formula; space group; system; method; remark; result
MoRuCu; I4mm; -; hybrid DFT (HSE06); -; "DOS within ~0.2 eV of EF 0.616 states/eV per atom; Fermi velocity averaged over the Fermi surface 3.505 10⁵ m/s"
Al2BNP2; Cm; -; MACE-MPA-0 (machine-learned potential); -; "G_VRH 50.76 GPa; VRH-averaged elastic modulus E 130.2 GPa; polycrystalline Poisson's ratio ν (Hill average) 0.282; Vickers hardness (empirical model) 7.665 GPa; longitudinal sound velocity vl (polycrystalline) 7.783 km s⁻¹; transverse wave speed cT in a polycrystalline solid 4.286 km s⁻¹"
CuAuRb2Se2; C2/m; uniaxially strained by -2% along [001]; hybrid DFT (HSE06); -; calculated band gap 2.3 eV
La2Ni2AlSi; P4mm; -; AM05; -; cell volume per atom 20 Å3/atom
ZnSr3N2O; P4/mmm; -; DFT-LDA; -; formation energy -1.7 eV/atom
AgCo2Zr2; C2/m; -; PBEsol+DMFT; -; "maximum long-time d-shell magnetic moment in the paramagnetic phase 0.238 Bohr magnetons; highest instantaneous on-site magnetic moment of the d electrons 1.456 Bohr magnetons; quasiparticle mass enhancement 1.299"
K2LiIrH6; P-3m1; -; LDA+SOC; -; cell volume per atom 13 Å3/atom
TaAlPb2O6; Fm-3m; -; DFT (PBEsol); -; "directionally averaged hole effective mass (harmonic mean) 0.430 m_0; G_VRH 97.76 GPa; VRH-averaged elastic modulus E 250.1 GPa; elastic stiffness c11 297.8 GPa; elastic stiffness c12 133.9 GPa"
AlTiGe; P-62m; -; DFT (r2SCAN); -; total magnetic moment per atom 0.2 μB per atom
Ge4S7O; Cm; -; rVV10; doubtful: the cell and its end members may not have kept one structure; ΔE_mix vs. P63mc GeS2 and P63mc GeO2 65.35 meV atom⁻¹
Cu2AgTa; Fm-3m; -; SCAN; -; formation energy 0.2 eV/atom
ZnBe2MgS4; P-42m; (001)-plane biaxial strain: +2%; SOGGA; without LO-TO splitting; ω_max(Γ) 545 cm^-1